Computed values

Q: What does HSE12 give for Hf2ZrPtSe7Te in Pm (remark: doubtful: it includes the strain energy of another functional's geometry)?
A: The E_mix (ref. Hf₂Zr₂Se₇Te and Hf₂Pt₂Se₇Te, both Pm) is 25.81 meV/atom.